Calculated properties

Task: estimate the r²SCAN on HSE06 geometries result for an Ag_Hf center in monoclinic hafnium oxide in P2_1/c, monoclinic (charge +2, spin 1/2, about C1 symmetry, nucleus: O with 1 Ag at 2.07 Å and 3 Hf at 2.17 to 2.36 Å, 2.71 Å from the atom with the most spin).
Answer: ¹⁷O quadrupolar coupling constant C_Q -7.17 MHz and N↑ − N↓ in the atom's Voronoi cell 0.029 electrons

Task: estimate the r²SCAN on HSE06 geometries result for the (F_O–Hf_Al) defect complex in corundum (alumina) (charge -1, spin 1/2, about C1 symmetry, nucleus: O with 4 Al at 1.86 to 1.98 Å, 3.28 Å from the atom with the most spin).
Answer: ¹⁷O quadrupolar coupling constant C_Q 2.36 MHz and N↑ − N↓ in the atom's Voronoi cell 0.015 electrons

Task: estimate the r²SCAN on HSE06 geometries result for the (Hf_Zr–O_i) defect complex in m-zirconia (charge -1, spin 1/2, about C1 symmetry, nucleus: O with 2 O at 2.04 to 2.33 Å and 3 Zr at 2.11 to 2.35 Å, part of the defect and with the most spin) (remark: this charge is never the stable one).
Answer: ¹⁷O quadrupolar coupling constant C_Q -8.07 MHz and N↑ − N↓ in the atom's Voronoi cell 0.577 electrons